First-principles data

low-cristobalite SiO2(101) carrying 4.9 single (Q³) SiOH groups per 100 Å², reaction Zn-O-H* + SiH(NMe2)3 → Zn-O-SiH(NMe2)2* + HNMe2 (next cycle's ligand exchange; following O-H* + ZnMe2 → O-ZnMe* + CH4 and then O-ZnMe* + H2O → O-Zn(OH)* + CH4; the grafted Zn is bonded to one O and one OH of the surface), 1.63 nm² surface cell by RPBE//r²SCAN+rVV10 (remark: not checked against measurements; includes a rearrangement of the surface; other bonds change too; the reference surface relaxed to a lower form) → reactant Ead (negative for exothermic adsorption) 0.17 eV